Simulation summary

cristobalite-like GeSe2 [I-42d], interstitial Cr by DD-RSH-CAM (remark: this charge state isn't settled) -> distance between Cr and its nearest neighbor Se in the +2 charge state 2.54 Å, distance between Cr and its nearest neighbor Se in the +1 charge state 2.61 Å, distance between Cr and its nearest neighbor Se in the 0 charge state 2.53 Å, distance between Cr and its nearest neighbor Se in the -1 charge state 2.53 Å, distance between Cr and its nearest neighbor Se in the -4 charge state 2.49 Å